Simulation summary

r²SCAN+rVV10 shifted to the HSE06 gap run on Li2AgBr3 (Imm2, #44) finished: index of refraction along a at a wavelength of 589 nm = 1.80, index of refraction along b at a wavelength of 589 nm = 1.81, index of refraction for c-polarized light (589 nm) = 1.81
r²SCAN+rVV10 shifted to the HSE06 gap run on C14H11N3O2 (P-1, #2) finished: refractive index at 589 nm at 14° to the c axis = 1.66, refractive index at 589 nm for light polarized at 28° to b = 1.92, n (λ = 589 nm, E at 50° to a) = 2.03
r²SCAN+U shifted to the HSE06 gap run on SrGa2UBr8 (P2/m, #10) finished: n (λ = 589 nm, E at 43° to a) = 1.97, refractive index at 589 nm for light polarized at 8° to b = 2.03, refractive index at 589 nm at 45° to the c axis = 2.20
r²SCAN shifted to the HSE06 gap run on WO2(TeO3) (Cc) finished: index of refraction along b at a wavelength of 589 nm = 2.18, refractive index at 589 nm at 10° to the c axis = 2.31, 589 nm index of refraction with vibration direction approximately normal to (100) = 2.46
r²SCAN shifted to the HSE06 gap run on Na3PdH5 (P4/mbm, #127) finished: refractive index for 589 nm light polarised normal to the c axis = 1.99, index of refraction for c-polarized light (589 nm) = 2.02
r²SCAN+rVV10 shifted to the HSE06 gap run on K3TeS2 (P-62m, #189) finished: refractive index for 589 nm light polarised normal to the c axis = 1.83, index of refraction for c-polarized light (589 nm) = 2.99
r²SCAN+rVV10 shifted to the HSE06 gap run on Cs2GdYS4 (P-3m1) finished: refractive index for 589 nm light polarised normal to the c axis = 2.31, index of refraction for c-polarized light (589 nm) = 2.24
r²SCAN+rVV10 shifted to the HSE06 gap run on AgInAl4Se8 (C2, #5) finished: index of refraction for c-polarized light (589 nm) = 2.59, index of refraction along b at a wavelength of 589 nm = 2.61, index of refraction along a at a wavelength of 589 nm = 2.63